{"formula": "NaGaO2", "sg": "R-3m", "xc": "r²SCAN", "median of the optical transition energies [eV]": 8.302}
{"formula": "Sc2NiGa3", "sg": "P3m1", "xc": "r²SCAN", "min. optical phonon freq. at Γ (imag. as negative) [cm^-1]": 122.5}
{"formula": "CoRh3Sn8", "sg": "P422", "xc": "r²SCAN", "remark": "without LO-TO splitting", "highest phonon wavenumber at q = 0 (without LO–TO splitting) [cm^-1]": 233}
{"formula": "AlP", "sg": "P42/mnm", "observed": "AlP (sphalerite, F-43m): formation enthalpy = -166.6 kJ/mol", "xc": "GGA-PBEsol", "ΔHf [eV per atom]": -0.50}